With r2SCAN, we obtain for Al2In2PSb2As (Pmm2, No. 25) a directionally averaged hole effective mass (harmonic mean) of 0.148 m0, an ω_max(Γ) of the simulation cell of 367.5 1/cm and an energy relative to the composition-weighted average of In2Al2PAs3 and In2Al2PSb3 in their Pmm2 forms of 26.36 meV per atom.